Calculated properties

| formula | case | theory | remark | result |
|---|---|---|---|---|
| amorphous InGaZnO4 generated with a cooling rate of 270 K/ps | O atom (bonded to 1 In, 1 Ga and 2 Zn; to 2 In and 1 Ga without the defect; 3.25 Å from the defect) at interstitial H (charge -1; as a hydroxyl; nearest metals Zn at 2.4 Å, Ga at 2.4 Å, Ga at 2.8 Å, Ga at 3.4 Å and Ga at 3.6 Å) | LAK on r2SCAN geometries | such values missed their lab check; a learned potential made the glass; metals trap two of the electrons, and in HSE06 such forms are almost never as stable as charge +1; includes a lasting rearrangement of the glass; the sign means little, as η is near 1 | quadrupole coupling C_Q of ¹⁷O -3.85 MHz |
| amorphous In-Ga-Zn oxide (In:Ga:Zn = 3:1:1) | O atom (bonded to 2 In and 2 Zn; 3.83 Å from the defect) at interstitial H (charge -1; as H on metal; nearest metals Ga at 1.7 Å, In at 1.8 Å, Zn at 2.7 Å, In at 3.2 Å and In at 3.3 Å) | r2SCAN meta-GGA | such values missed their lab check; a learned potential made the glass; usually not the lowest form at this charge | quadrupole coupling C_Q of ¹⁷O 4.25 MHz; field-gradient asymmetry η 0.24 |
| amorphous mixed oxide of indium, gallium and zinc in the atomic proportions 5:1:6 | O atom (bonded to 1 In and 3 Zn; 3.60 Å from the defect) at interstitial H (charge -1; as a hydroxyl; nearest metals Zn at 2.4 Å, Zn at 2.5 Å, Zn at 2.5 Å, Ga at 2.7 Å and In at 2.8 Å) | HSE06 on r2SCAN geometries | such values missed their lab check; a learned potential made the glass; it may ionize in a larger cell; metals trap two of the electrons, and in HSE06 such forms are almost never as stable as charge +1; includes a lasting rearrangement of the glass | quadrupole coupling C_Q of ¹⁷O 1.77 MHz |
| amorphous oxide of In and Ga in the atomic ratio 3:1 | O atom (bonded to 3 In at 2.02 to 2.11 Å), quenched structure 2, no defects | r2SCAN with semicore states | such values missed their lab check; a learned potential made the glass | quadrupole coupling C_Q of ¹⁷O 4.96 MHz |